| Formula | Space group | Method | Remark | Result |
|---|---|---|---|---|
| AuF6Ni | C2/c | r2SCAN+U | - | valence-band effective DOS at 300 K 6.4e+20 per cm³; spacing between the uppermost valence band and the next one of like spin 0.00 eV; E_VBM − E_VBM(opposite spin) 0.76 eV |
| Al2OSi | I-42d | r2SCAN meta-GGA | elastically unstable | elastic modulus c11 76.6 GPa; elastic modulus c12 132 GPa; elastic modulus c13 78.1 GPa; elastic modulus c33 178 GPa; elastic modulus c44 37.0 GPa; elastic modulus c66 55.6 GPa |